{"compound": "Ti4AlInN2", "space_group": "P-3m1", "system": "2 + 2 superlattice", "method": "PET-MAD-S 1.6 (machine-learned potential)", "Voigt–Reuss–Hill shear modulus [GPa]": 104.4, "VRH-averaged elastic modulus E [GPa]": 250.3, "νH": 0.198, "speed of sound (longitudinal, polycrystalline) [km/s]": 7.143, "speed of sound (shear waves, polycrystal) [km/s]": 4.381, "Debye temperature from elastic constants [K]": 600.5}
{"compound": "CoPt2Cu3", "space_group": "P3m1", "method": "EAM (force field)", "Voigt–Reuss–Hill shear modulus [GPa]": 45.71, "VRH-averaged elastic modulus E [GPa]": 124.9, "elastic constant C11 [GPa]": 248.8, "elastic constant C12 [GPa]": 135.4, "elastic constant C13 [GPa]": 100.1, "elastic constant C33 [GPa]": 233.9}
{"compound": "TaWMo4", "space_group": "Cmmm", "system": "1 + 1 superlattice", "method": "EAM (force field)", "Voigt–Reuss–Hill shear modulus [GPa]": 117.0, "VRH-averaged elastic modulus E [GPa]": 305.6, "νH": 0.306, "speed of sound (longitudinal, polycrystalline) [km/s]": 5.684, "speed of sound (shear waves, polycrystal) [km/s]": 3.008, "Debye temperature from elastic constants [K]": 397.1}
{"compound": "V6NiSi", "space_group": "Pm-3", "system": "1 + 1 superlattice", "method": "MACE-MPA-0 (machine-learned potential)", "Voigt–Reuss–Hill shear modulus [GPa]": 75.11, "VRH-averaged elastic modulus E [GPa]": 195.4, "maximum zone-centre vibrational frequency of the computational cell [cm-1]": 280.6, "νH": 0.301, "speed of sound (longitudinal, polycrystalline) [km/s]": 6.401, "speed of sound (shear waves, polycrystal) [km/s]": 3.415}
{"compound": "DyLuIr₆B₄", "space_group": "P6/mmm", "system": "1 + 1 superlattice", "method": "PET-OMat-S (machine-learned potential)", "Voigt–Reuss–Hill shear modulus [GPa]": 117.4, "VRH-averaged elastic modulus E [GPa]": 304.8, "elastic constant C11 [GPa]": 434.7, "elastic constant C12 [GPa]": 124.9, "elastic constant C13 [GPa]": 207.3, "elastic constant C33 [GPa]": 314.8}
{"compound": "tungsten sulfoselenide (WSeS)", "space_group": "P6̄m2", "system": "2 + 2 superlattice", "method": "optB88-vdW", "Voigt–Reuss–Hill shear modulus [GPa]": 36.00, "VRH-averaged elastic modulus E [GPa]": 88.18, "νH": 0.225}
{"compound": "NiAuZn₂", "space_group": "P4/mmm", "method": "MACE-MPA-0 (machine-learned potential)", "Voigt–Reuss–Hill shear modulus [GPa]": 45.28, "VRH-averaged elastic modulus E [GPa]": 121.5, "elastic constant C11 [GPa]": 174.4, "elastic constant C12 [GPa]": 96.57, "elastic constant C13 [GPa]": 115.5, "elastic constant C33 [GPa]": 150.0}
{"compound": "CoNiSi₂Ge₂", "space_group": "R3m", "system": "2 + 2 superlattice", "method": "MACE-MPA-0 (machine-learned potential)", "Voigt–Reuss–Hill shear modulus [GPa]": 49.29, "VRH-averaged elastic modulus E [GPa]": 132.7, "maximum zone-centre vibrational frequency of the computational cell [cm-1]": 353.6, "νH": 0.346, "speed of sound (longitudinal, polycrystalline) [km/s]": 5.831, "speed of sound (shear waves, polycrystal) [km/s]": 2.832}
{"compound": "HfSn₃Se₄S₄", "space_group": "R3̄m", "system": "2 + 2 superlattice", "method": "MACE-MPA-0 (machine-learned potential)", "Voigt–Reuss–Hill shear modulus [GPa]": 19.21, "VRH-averaged elastic modulus E [GPa]": 47.76, "elastic constant C11 [GPa]": 61.96, "elastic constant C12 [GPa]": 18.99, "elastic constant C13 [GPa]": 13.25, "elastic constant C33 [GPa]": 64.12}
{"compound": "SrGaSi", "space_group": "Pmna", "system": "2 + 2 superlattice", "method": "PET-OMat-S (machine-learned potential)", "Voigt–Reuss–Hill shear modulus [GPa]": 29.33, "VRH-averaged elastic modulus E [GPa]": 72.99, "νH": 0.244, "speed of sound (longitudinal, polycrystalline) [km/s]": 4.515, "speed of sound (shear waves, polycrystal) [km/s]": 2.627, "Debye temperature from elastic constants [K]": 300.2}
{"compound": "MgZnCd2O4", "space_group": "Cm", "system": "1 + 1 superlattice", "method": "MACE-MPA-0 (machine-learned potential)", "Voigt–Reuss–Hill shear modulus [GPa]": 26.56, "VRH-averaged elastic modulus E [GPa]": 73.17, "maximum zone-centre vibrational frequency of the computational cell [cm-1]": 508.0, "νH": 0.378, "speed of sound (longitudinal, polycrystalline) [km/s]": 4.986, "speed of sound (shear waves, polycrystal) [km/s]": 2.211}
{"compound": "ordered AlAs₀.₅P₀.₅", "space_group": "R3m", "method": "SevenNet-l3i5 (machine-learned potential)", "Voigt–Reuss–Hill shear modulus [GPa]": 35.63, "VRH-averaged elastic modulus E [GPa]": 92.68, "elastic constant C11 [GPa]": 137.1, "elastic constant C12 [GPa]": 56.75, "elastic constant C13 [GPa]": 43.53, "elastic constant C33 [GPa]": 136.1}
{"compound": "In₃GaAl₂As₆", "space_group": "P4̄m2", "method": "MACE-MPA-0 (machine-learned potential)", "Voigt–Reuss–Hill shear modulus [GPa]": 25.57, "VRH-averaged elastic modulus E [GPa]": 67.27, "elastic constant C11 [GPa]": 103.4, "elastic constant C12 [GPa]": 25.87, "elastic constant C13 [GPa]": 51.74, "elastic constant C33 [GPa]": 82.01}
{"compound": "strontium hydride (SrH₂)", "space_group": "Fm3̄m", "method": "PBE", "Voigt–Reuss–Hill shear modulus [GPa]": 25.82, "VRH-averaged elastic modulus E [GPa]": 62.37, "elastic constant C11 [GPa]": 70.69, "elastic constant C12 [GPa]": 17.99, "elastic constant C44 [GPa]": 25.48, "νH": 0.208}
{"compound": "Hf₂Zr₂CN₃", "space_group": "C2/m", "system": "2 + 2 superlattice", "method": "PET-OMat-S (machine-learned potential)", "Voigt–Reuss–Hill shear modulus [GPa]": 145.4, "VRH-averaged elastic modulus E [GPa]": 362.6, "maximum zone-centre vibrational frequency of the computational cell [cm-1]": 607.2, "νH": 0.247, "speed of sound (longitudinal, polycrystalline) [km/s]": 6.527, "speed of sound (shear waves, polycrystal) [km/s]": 3.784}
{"compound": "NiPd", "space_group": "P4/nmm", "system": "2 + 2 superlattice", "method": "MEAM (force field)", "Voigt–Reuss–Hill shear modulus [GPa]": 65.57, "VRH-averaged elastic modulus E [GPa]": 176.2, "νH": 0.344, "speed of sound (longitudinal, polycrystalline) [km/s]": 5.098, "speed of sound (shear waves, polycrystal) [km/s]": 2.490, "Debye temperature from elastic constants [K]": 354.5}